Crystal, Symmetry, Functional, Remark, Result
Ni3IrSe8, R-3, r2SCAN, -, formation energy -0.32 eV/atom
SrNdSbS4, "Pnma, #62", r2SCAN+rVV10, 4f moments left out, magnetic moment 0.00 μB/atom